First-principles data

According to DFT-r2SCAN, the (10-12) surface of HfW7N12 in P-31m has a work function of 4.85 eV.

According to r2SCAN+rVV10, the (02-21) surface plane of GeS2 (germanium disulphide) in R-3m, rhombohedral (remark: perhaps lowered by a distortion) has a surface energy of 0.27 J/m².

At the DFT-r2SCAN level, LiNi8Si8Te8 in R-3m, rhombohedral shows a density of 6.17 g/cm³, an energy above competing phases of 99 meV/atom, a cohesive energy of 4.05 eV/atom and a states at Fermi level of 0.54 per eV per atom.

According to DFT-PBEsol, CuEr4Na3O32Pd24 in Imm2, orthorhombic has a density of 8.61 g/cm³, an energy above competing phases of 21 meV/atom and a states at Fermi level of 0.19 per eV per atom.

At the r2SCAN+rVV10 level, MgB12 (magnesium dodecaboride) in Fm-3m, cubic shows a volume of 7.8 Å³ per atom.

According to DFT-HSE06, ErGeNaO4 in Pnma, orthorhombic has an energy of formation of -2.58 eV per atom.

According to DFT-r2SCAN, the (213) surface of Zr2ZnGa5 in I4/mmm has a surface energy of 1.23 J/m².

According to r2SCAN+rVV10, NiBi (nickel bismuthide) in Pmma, orthorhombic has a net moment of 0.00 μB per atom.

At the B3LYP level, Ca16HgO48Sn15 in R3, rhombohedral shows an energy of formation of -2.29 eV per atom.

According to DFT-r2SCAN, VMn3Co4 in Im-3m has a largest atomic moment of 3.29 μB, a magnetisation of 1.70 T and a size of the spin polarisation at Fermi level of 69 %.

According to r2SCAN+U+rVV10, the (001) surface of NaCo2O4 in P21/m has an ionization potential of 2.73 eV.

According to r2SCAN+U, Ba14GdNaNi16O32 in Pm, monoclinic (remark: the magnetic order is undecided) has a net moment of 0.11 μB per atom.

According to DFT-r2SCAN, Ba4F16GeZn3 in P1, triclinic has a shear modulus of 18 GPa and a Young's modulus of 49 GPa.

At the DFT-HSE06 level, O9V3Y in C2/c, monoclinic shows a calculated band gap of 4.28 eV.

At the DFT-r2SCAN level, BiO3Y in R-3, rhombohedral shows a bulk modulus of 38 GPa.

At the DFT-r2SCAN level, HfO3Tl2 in P21/m, monoclinic shows a Debye mean of the sound speeds of 1.37 km/s, a highest sound speed in any direction of 3.28 km/s, a lowest sound speed in any direction of 0.90 km/s, an acoustic impedance of a polycrystal of 19.5 MRayl and a least lattice thermal conductivity at 300 K by Cahill's model of 0.35 W/(m K).